Simulation summary

formula  symmetry  case  method  remark  average layer spacing d_avg [Å]
ordered MoSe0.5S1.5  Cm  -  PBE+D3(BJ)  -  6.118
hexagonal gallium telluride  -  sheet, 2-layer  r2SCAN+D3(BJ)  doubtful  8.498
SnMoS4  Cm  -  PBE+D3(BJ)  -  5.614
Sb4S3Se3  Pm  -  PBE+D3(BJ)  -  5.755
TaMoS4  Pm  -  PBE+D3(BJ)  -  5.874
Sn2Ge2S3Te  Pm  -  rev-vdW-DF2  -  10.88
NaNbCl6  P21/c  -  PBE+D3(BJ)  -  9.441
antimony oxysulfide (Sb2OS2)  C2/m  -  r2SCAN+D3(BJ)  -  5.353
zirconium triselenide (ZrSe3)  P2_1/m  -  PBE+D3(BJ)  -  9.270
magnesium alanate (MgAl2H8)  P-3m1  sheet, 2-layer  r2SCAN+D3(BJ)  doubtful  5.771
Ge4S2SeTe  Cm  -  rev-vdW-DF2  -  10.93
Hf2ZrSe6  C2/m  -  PBE+D3(BJ)  -  6.064